DFT results

With r2SCAN, we obtain for Cl on Si's site in NbSi2 [P6222] (remark: not checked against measurements) a formation energy relative to the most stable Cl site in the extreme Nb-rich limit, where a native defect has zero formation energy of 0.00 eV, a formation energy relative to the most stable Cl site in the extreme Si-rich limit, where a native defect has zero formation energy of 1.25 eV and a defect formation energy relative to the lowest-energy Cl site, with chemical potentials halfway between their extremes of 0.00 eV. With r2SCAN+rVV10, we obtain for MeSH adsorbed on bare C54-TiSi2(001) (associative (non-dissociative) adsorption at 0.64 nm⁻²) (remark: the thin slab distorts; the surface is metastable, as it has a lower form) a length of the shortest adsorbate-to-surface S-Ti bond of 2.57 Å, a maximum change in S–C bond length upon adsorption of 0.009 Å, a maximum change in S–H bond length upon adsorption of 0.006 Å and a maximum change in C–H bond length upon adsorption of 0.002 Å. Calculations on dissociative electron attachment to gas-phase ZrHCl₃ yielding ZrHCl₂⁻ + Cl with r2SCAN-D4//ωB97X-D3(BJ) (remark: not checked against measurements; a ground state's spin is unsure) yield a 0 K thermochemical threshold energy of 3.80 eV. With HSE06 ΔSCF on r2SCAN+rVV10 geometries, we obtain for a C atom (in C10H23MoN3; bonded to 3 H and C; one of 6 alike) of the adsorbed product of the step O-Mo(NtBu)2(NMe2)* + O → O-Mo(NtBu)2(NMeCH2)* + OH (earlier: Mo(NtBu)2(NMe2)2 binds at O-H and loses NMe2 as HNMe2) on α-cristobalite SiO₂(101) with 4.9 Q³ silanols/nm² (adsorbate coverage of 0.61 per nm²) (remark: its lab check passed, but had no case like this; the product may have lower forms) a C 1s binding energy (referenced to the vacuum level of the adsorbate-free surface, calibrated to one measured line) of 289.93 eV.